Calculated properties

r²SCAN+D3(BJ) run on Sn2S3Se (space group P-3m1) finished: cell volume per atom = 23.5 A^3/atom